Simulation summary

formula & case & method & remark & O 1s chemical shift in binding energy, referenced to the average of all O sites in the defect-free film [eV] \\
\hline
non-crystalline InGaZnO$_{4}$ formed by cooling at 3 kelvin per picosecond & O atom (neighbours Zn at 1.91 Å (which has 4 O), Zn at 1.93 Å (5 O), In at 2.10 Å (5 O); 3.64 Å from the defect) at an O vacancy holding one H (charge +1; as H on metal; the missing O was bonded to 2 In, 1 Ga and 1 Zn; nearest metals In at 2.1 Å, Zn at 2.2 Å, Ga at 2.2 Å, In at 2.8 Å and Ga at 3.3 Å) & HSE06 ΔSCF on r2SCAN geometries & not checked against measurements; a learned potential made the glass; includes a lasting rearrangement of the glass; without the cell's charged background, about 0.2 eV higher per unit of positive charge & -1.25 \\